First-principles data

CdMg2SSe2 (Imm2) by MACE-MPA-0 (machine-learned potential) -> atomic volume 26.8 Å³ per atom